Computed values

BLYP gives a neutral O vacancy in PtTi₃O (I4/mcm) (40-atom supercell) an electronic density of states near the Fermi level (within about 0.4 eV) of 1.035 states/eV per atom.

PBEsol predicts that Rh₂Mo (P2₁/m) has an electronic density of states near the Fermi level (within about 0.4 eV) of 0.775 states/eV per atom.

PBEsol predicts that a neutral Ca vacancy (8-fold site) in SnAu₄Ca₃ (R-3m) (32-atom supercell) has an electronic density of states near the Fermi level (within about 0.4 eV) of 0.383 states/eV per atom.

TM gives a neutral Zr-on-Zn antisite in Zr4ZnGa (P4/mcc) (24-atom cell) (remark: doubtful: the average over energy may be far from the value at the Fermi level itself, and can even change the other way) an electronic density of states near the Fermi level (within about 0.4 eV) of 1.060 states/eV per atom.

HSE06 gives Ag substituting for Al in NiAs-type AlP (P63/mmc) (1 in 24) an electronic density of states near the Fermi level (within about 0.4 eV) of 0.177 states/eV per atom.

HSE06 predicts that a neutral H interstitial in Mo₃Zr₃N₄ (R32) (40-atom supercell) has an electronic density of states near the Fermi level (within about 0.4 eV) of 0.382 states/eV per atom.

HSE06 predicts that C substituting for B in CuTiB (Cmcm) (site fraction 1/10) has an electronic density of states near the Fermi level (within about 0.4 eV) of 0.202 states/eV per atom.

MS0 gives Mo₂Ta₂SSe₆I (Cm) (pair in the far arrangement) (remark: doubtful: the average over energy may be far from the value at the Fermi level itself, and can even change the other way) an electronic density of states near the Fermi level (within about 0.4 eV) of 0.350 states/eV per atom.

r2SCAN predicts that Lu substituting for Ca (12-fold site) in Zn₂Au₂Ca₃Sb₄ (P-3m1) (site fraction 1/9) has an electronic density of states near the Fermi level (within about 0.4 eV) of 0.256 states/eV per atom.

rMS-RPBEl gives a neutral Ar interstitial in Ca6AuAg (I4/mmm) (32-atom cell) an electronic density of states near the Fermi level (within about 0.4 eV) of 0.818 states/eV per atom.

r2SCAN predicts that a neutral P vacancy (9-fold site) in Ru₆YP₄ (P-6m2) (33-atom supercell) has an electronic density of states near the Fermi level (within about 0.4 eV) of 0.667 states/eV per atom.

HSE12s gives a neutral Rh-on-Sb antisite defect in RhBa₆Sb₂ (P31m) (27-atom supercell) an electronic density of states near the Fermi level (within about 0.4 eV) of 0.684 states/eV per atom.

PBEsol gives a neutral As vacancy (5-fold site) in Pd₄La₂As₃Te (P-4m2) (30-atom supercell) an electronic density of states near the Fermi level (within about 0.4 eV) of 0.499 states/eV per atom.

HSE06 gives Mn₄YBaP₄ (P4/mmm) an electronic density of states near the Fermi level (within about 0.4 eV) of 0.373 states/eV per atom, a spin polarization P close to the Fermi level of -19.38 % and a maximum site-projected spin moment of 3.545 μB.

r2SCAN predicts that Hg₂Ba (Imma) has an electronic density of states near the Fermi level (within about 0.4 eV) of 0.706 states/eV per atom.

optB88-vdW+U gives Gd substituting for Ta in 2Ha-TaSe₂ (site fraction 1/8) an electronic density of states near the Fermi level (within about 0.4 eV) of 0.563 states/eV per atom, a spin polarization P close to the Fermi level of 2.56 %, a net magnetic moment of the simulation cell (spin only) of 7.069 μB and a maximum site-projected spin moment of 6.879 μB.

SOGGA predicts that Cu substituting for Pd in CuPt-type AgPd (site fraction 1/16) has an electronic density of states near the Fermi level (within about 0.4 eV) of 0.475 states/eV per atom.

HSE03 predicts that Sn₇ZrPt₈ (P-6m2) (pair in the far arrangement) has an electronic density of states near the Fermi level (within about 0.4 eV) of 0.370 states/eV per atom.

PBEsol gives Fe substituting for Pd in MoSi2-type Ti2Pd (I4/mmm) (1 in 9) an electronic density of states near the Fermi level (within about 0.4 eV) of 0.785 states/eV per atom.

AM05 gives Pt₂Ta₅Ti (P-4m2) an electronic density of states near the Fermi level (within about 0.4 eV) of 0.808 states/eV per atom.

PBEsol predicts that Hf substituting for Ta (site 3 of 3) in MoTa₅ (C2/m) (site fraction 1/20) has an electronic density of states near the Fermi level (within about 0.4 eV) of 1.104 states/eV per atom.

PBEsol gives a neutral Pt vacancy in ZnNiPtHf (F-43m) (32-atom supercell) an electronic density of states near the Fermi level (within about 0.4 eV) of 0.595 states/eV per atom.

LDA predicts that SrSn4 (C2/c) has an electronic density of states near the Fermi level (within about 0.4 eV) of 0.489 states/eV per atom.

r2SCAN gives Y3IrAl3SnGe (P3) an electronic density of states near the Fermi level (within about 0.4 eV) of 0.274 states/eV per atom.

HSE06 predicts that Sr2Ca2Si3GeN4 (Pm) has an electronic density of states near the Fermi level (within about 0.4 eV) of 0.160 states/eV per atom.

optPBE-vdW gives a neutral W-on-Sc antisite defect in WScRa₂O₆ (Fm-3m) (40-atom supercell) an electronic density of states near the Fermi level (within about 0.4 eV) of 0.275 states/eV per atom.

r2SCAN+rVV10 gives a neutral Ni vacancy in MnFe5CoNi (Immm) (32-atom cell) an electronic density of states near the Fermi level (within about 0.4 eV) of 0.661 states/eV per atom, a spin polarization P close to the Fermi level of -49.30 %, a net magnetic moment of the simulation cell (spin only) of 77.59 μB and a maximum site-projected spin moment of 3.187 μB.

r2SCAN+D3(BJ) predicts that Sb substituting for Os in OsBaO₃ (Pm-3m) (site fraction 1/7) has an electronic density of states near the Fermi level (within about 0.4 eV) of 0.276 states/eV per atom, a spin polarization P close to the Fermi level of -17.23 %, a net magnetic moment of the simulation cell (spin only) of 12.55 μB and a maximum site-projected spin moment of 1.131 μB.

PBEsol predicts that MgPd₂Y₃ (P4/mmm) has an electronic density of states near the Fermi level (within about 0.4 eV) of 0.779 states/eV per atom, a G_Hill of 25.00 GPa, a Young's modulus E in the Hill approximation of 66.38 GPa, a single-crystal elastic constant C11 of 111.1 GPa, a single-crystal elastic constant C12 of 60.66 GPa and a single-crystal elastic constant C13 of 54.09 GPa.

r2SCAN+SOC predicts that a neutral Nb vacancy (site 1 of 2) in TaNb4C5 (R-3m) (40-atom cell) has an electronic density of states near the Fermi level (within about 0.4 eV) of 0.304 states/eV per atom.

r2SCAN gives P substituting for C (next to 5 Nb) in NbTiCN (P-6m2) (16.7% P doping) an electronic density of states near the Fermi level (within about 0.4 eV) of 0.460 states/eV per atom.

PBEsol predicts that ScFe3 (R-3m) has an electronic density of states near the Fermi level (within about 0.4 eV) of 0.956 states/eV per atom, a spin polarization P close to the Fermi level of -2.57 %, a G_Hill of 79.79 GPa, a Young's modulus E in the Hill approximation of 206.3 GPa, a single-crystal elastic constant C11 of 266.8 GPa and a single-crystal elastic constant C12 of 96.44 GPa.